Calculated properties

glassy WO3, reaction W-O + H2O → W-OH + H-O of one molecule with one W-O bond, single typical site: bond length 1.94 Å, W under attack with 6 O neighbors, departing O with 2 W neighbors and a bond angle of 121°
functional: transition-state theory on r2SCAN+rVV10
remark: not checked against measurements; a learned potential made the glass; other bonds change too; its cells are open ones, with large voids; the search is unsure in glasses with a metal; the highest of 2 saddles; rough, as the saddle's unstable mode wasn't resolved; a higher saddle may lie on the way; no tunnelling or back reaction
common logarithm of the rate per bond in s⁻¹ at sorption equilibrium with 1 bar of gas at 400 °C: 0.1
common logarithm of the rate per bond in s⁻¹ at sorption equilibrium with 1 bar of gas at 900 °C: 2.1

hydrogen-free a-SiOC containing 9 at.% carbon (Si42C10O64 cell), reaction Si-C + CH3OH → Si-OCH3 + H-C of one molecule with one Si-C bond, one representative site: d(Si–C) = 1.93 Å, attacked Si neighbors 2 O + 2 C, leaving C neighbors 4 Si, ∠Si–C–Si = 109°, 113°, 117° from this bond
functional: transition-state theory on r2SCAN+rVV10
remark: not checked against measurements; the glass is a bond-switching model; other bonds change too; no tunnelling or back reaction
common logarithm of the rate per bond in s⁻¹ at sorption equilibrium with 1 bar of gas at 400 °C: -20.5
common logarithm of the rate per bond in s⁻¹ at sorption equilibrium with 1 bar of gas at 900 °C: -10.2